DFT results

a NbTi₇N₈(100) slab (Fm3̄m) (Ti₃NbN₄-terminated, with Ti₄N₄ beneath and, on the other side, Ti₄N₄-terminated, with Ti₃NbN₄ beneath) was studied in r²SCAN, where its surface energy averaged over both terminations equals 1.49 J/m^2 and its mean tensile surface stress τ (in-plane average) equals 4.0 N/m.
a NiMg₃O₄(310) slab (Pm3̄m) (terminated by half a plane of Mg₂O₂, with MgO (out of MgNiO₂) and Mg₂O₂ beneath and, on the other side, terminated by NiO (out of MgNiO₂), with half a plane of Mg₂O₂ and MgNiO₂ beneath) was studied in r2SCAN+U, where its surface energy averaged over both terminations equals 1.67 J/m^2, its filled surface-state position with respect to the VB maximum equals 0.45 eV, its depth of empty surface states below the conduction band minimum equals 0.76 eV and its mean tensile surface stress τ (in-plane average) equals 2.2 N/m.
Within r²SCAN, a RhNiLaSbP(001) slab (P4/nmm) (La-terminated, with Rh beneath and, on the other side, Sb-terminated, with 2 Ni beneath) is found to have a surface energy averaged over both terminations of 1.49 J/m^2 and a mean tensile surface stress τ (in-plane average) of -0.3 N/m.
Within r²SCAN, an Ir₂WTi₃(130) slab (Cmmm) (terminated by 2 Ti (out of 3 Ti), with WIr₂ beneath and, on the other side, terminated by Ti (out of 3 Ti), with WIr₂ beneath) is found to have a surface energy averaged over both terminations of 3.15 J/m^2 and a mean tensile surface stress τ (in-plane average) of 2.9 N/m.
Within r2SCAN+U, a CoBaF₄(100) slab (Cc) (CoBaF4-terminated, with CoBaF4 beneath) is found to have a surface energy averaged over both terminations of 0.55 J/m^2, a depth of empty surface states below the conduction band minimum of 0.27 eV and a mean tensile surface stress τ (in-plane average) of 0.9 N/m.
an Al₃PdCa₂(0001) slab (P6₃/mmc) (Pd-terminated, with Ca beneath and, on the other side, Ca-terminated, with 3 Al beneath) was studied in r²SCAN, where its surface energy averaged over both terminations equals 1.22 J/m^2 and its mean tensile surface stress τ (in-plane average) equals 0.8 N/m.
Within r²SCAN, a CuYO₃(010) slab (Pnma) (terminated by half a plane of Cu, with O beneath) is found to have a surface energy averaged over both terminations of 1.80 J/m^2, a filled surface-state position with respect to the VB maximum of 0.29 eV and a mean tensile surface stress τ (in-plane average) of 0.3 N/m.
a Bi₄As₃S(101̄) slab (Pm) (terminated by 2 Bi, with AsS beneath and, on the other side, terminated by 2 As, with 2 Bi beneath) was studied in r2SCAN+rVV10, where its surface energy averaged over both terminations equals 0.48 J/m^2 and its mean tensile surface stress τ (in-plane average) equals 1.0 N/m.